Simulation summary

When ordered Hf0.8Ti0.2S1.2Se0.8 in P3m1 (uniaxial [1-100] strain of +0.5%) is calculated with rVV10 (remark: without LO-TO splitting), the highest-frequency Γ mode without LO–TO splitting is 315 cm-1.